Calculated properties

C$_4$H$_{12}$Br$_6$O$_4$Ta$_2$ (space group P$\bar{1}$, triclinic), -3% (001) biaxial strain by vdW-DF-C09 → theoretical smallest direct gap 2.489 eV
Mo1 Ta2 Ti1 (space group Immm, orthorhombic) by PET-OMat-S (machine-learned potential) → formation energy -0.1 eV per atom
Au3 Ga1 (space group R3, rhombohedral) by LDA → density of states within about 0.4 eV of the Fermi level 0.242 states/eV per atom
Au2 Cd1 Se4 Si1 (space group I$\bar{4}$2m, tetragonal) by r²SCAN → volume 25 Å³ per atom